Calculated properties

According to WC, a (110) slab of BaPdS2 (roughly 11 Å in thickness, outermost Ba sites occupied by Ca) has an EA of 3.68 eV.
At the TPSS level, a (010) slab of AcHO2 [P21/m] (12.2 Å thick layer) shows an EA of 1.06 eV.
At the GGA-PBEsol level, a (100) slab of ZrSnO4 [I-4m2] (4.0 Å thick layer) shows an EA of 4.89 eV.
According to TASK, a free-standing 2D crystal of gamma′-gallium(II) selenide [R-3m] (2-layer slab) has an EA of 3.02 eV. Measurements on GaSe (phase not stated) find an electron affinity of 3.35 eV.